Within HISS, an O_3≡Si• defect near the SiO2/Si(111) interface (model 2) (depth 1.2 Å in a-SiO2 from interface 1, Fermi level at the Si valence-band maximum, referenced to H2 molecules) (remark: one site in one model; not checked against measurements) is found to have a formation energy from the H-passivated site (charge +1) of 1.60 eV and a formation energy from the H-passivated site (charge 0) of 2.03 eV.